compound  system  method  remark  segregation energy relative to the equivalent site in bulk CuAl2 (negative if bound), most stable site [eV]
(112) symmetric tilt grain boundary about the [1-10] axis in θ-CuAl2, with Mo replacing Al  solute coverage 1.21 atoms/nm²  r²SCAN  not checked against measurements; may include another fault beside the boundary; a lower structure may exist  -0.74